The reaction Si2H6(g) → SiH3* + SiH3* (dissociative adsorption) at the two atoms of one dimer (bare Si and bare Si) on Si(001) 2×1 surface, H-terminated away from the reaction site, with one As atom in the nearest top-layer site of the same kind not bonded to the reaction site (no H on As, 2.36 nm² cell) was studied in r2SCAN+rVV10, where its Si-Si distance at the transition state (a bond that the reaction forms, shorter of two) equals 2.56 Å, its Si-Si distance at the transition state (a bond that the reaction forms, longer of two) equals 2.92 Å, its transition-state interatomic distance of the Si–Si bond broken in the reaction equals 2.43 Å and its lower bound on the TS imaginary frequency equals 216 cm⁻¹. The reaction Si2H5* → SiH2* + SiH3* (decomposition of an adsorbed fragment; the group's SiH3 moves to a surface Si atom that is three or more bonds from its site, and its Si atom bonds to a surface Si atom that is two bonds from its site) at the two atoms of one dimer (Si-Si2H5 and Si-H) on otherwise clean Si(001)-(2×1) surface (2.36 nm² cell) was studied in r2SCAN+rVV10 (remark: other bonds change too), where its Si-Si distance at the transition state (a bond that the reaction forms, shorter of two) equals 2.52 Å, its Si-Si distance at the transition state (a bond that the reaction forms, longer of two) equals 2.58 Å, its transition-state interatomic distance of the Si–Si bond broken in the reaction equals 3.06 Å and its lower bound on the TS imaginary frequency equals 141 cm⁻¹. The reaction SiH2Cl2(g) → SiH2Cl* + Cl* (dissociative adsorption) at the two atoms of one dimer (bare Si and bare Si) on Si(001) 2×1 surface, H-terminated away from the reaction site, with one C atom in the nearest top-layer site of the same kind not bonded to the reaction site (2.36 nm² cell) was studied in r2SCAN+rVV10, where its TS distance between the two Si atoms that become bonded equals 3.03 Å, its R(Cl-Si) in the transition-state geometry, new bond equals 2.41 Å, its TS bond length of the Si–Cl bond that is cleaved equals 2.17 Å and its lower bound on the TS imaginary frequency equals 59 cm⁻¹. Within r2SCAN+rVV10, the reaction SiH3CH3(g) → SiH2CH3* + H* (dissociative adsorption) at the two atoms of one dimer (bare Si and bare Si) on clean Si(001)-2×1, with one P atom in the nearest like top site that isn't bonded to the site (2.36 nm² cell) is found to have a TS distance between the two Si atoms that become bonded of 2.84 Å, a R(H-Si) in the transition-state geometry, new bond of 1.59 Å, a TS bond length of the Si–H bond that is cleaved of 1.74 Å and a lower bound on the TS imaginary frequency of 149 cm⁻¹.